According to r2SCAN, PdNiSi2 (space group Pmn21) has a formation energy per atom of -0.44 eV per atom.
According to PBEsol, Ga6P3Sb2As (space group Pm, monoclinic) has a formation energy per atom of -0.25 eV per atom.